Cs2AgNpO6 (I4/mmm) was studied in r²SCAN (remark: Its Ag is formally divalent, but has no moment here. Opposed spins weren't tried, and may lie lower and have a far wider gap, so this state and its values may be false), where its electron effective mass in the ab plane equals 0.90 m0.